Computed values

[G0W0 with the Bethe-Salpeter equation (from r2SCAN)] inverse spinel magnesium indium oxide (Imma): computed G0W0+BSE optical gap = 3.31 eV, lowest direct exciton energy (G0W0+BSE) = 3.31 eV, computed binding energy of the exciton associated with the optical gap = 0.21 eV
[G0W0 with the Bethe-Salpeter equation (from r2SCAN)] Ca3Al3N5 (P-1) (remark: estimated for the indirect exciton, with the direct one at 4.21 eV): computed G0W0+BSE optical gap = 4.09 eV